According to r2SCAN+rVV10, InSbTe [P-3m1] has a total magnetic moment per atom of 0.00 Bohr magnetons per atom.

According to the RPA on formation and cohesion (on r2SCAN's orbitals), rhombohedral AlCsCl3 [R-3m] has an ACFDT-RPA formation energy of -1.95 eV per atom.

According to r²SCAN, monoclinic Li2P4S11 [C2] has a mass per unit volume of 2.07 g/cc and an atomisation energy per atom of 3.37 eV per atom.

At the HSE level, zinc-blende InP [F-43m] shows a calculated E_gap of 1.42 eV. Experiment gives InP (F-43m) a band gap of 1.35 eV (300 K).

At the r²SCAN level, tetragonal CuFe2Mg3Ge3 [P4/nmm] (remark: the magnetic order is undecided) shows a total magnetic moment per atom of 0.56 Bohr magnetons per atom.

At the r2SCAN+U level, monoclinic MoCu2O5 [P2_1/c] shows a maximum on-site magnetic moment of 0.58 Bohr magnetons, a J_s of 0.00 T and an energy of the lowest non-ferromagnetic order relative to the ferromagnetic state of -61 meV per magnetic atom.

According to r²SCAN, cubic BeFe2W [Fm-3m] has a heat of formation of 0.11 eV per atom.

At the r²SCAN level, cubic ordered K0.875Li0.125Si [Pa-3] shows a total magnetic moment per atom of 0.00 Bohr magnetons per atom.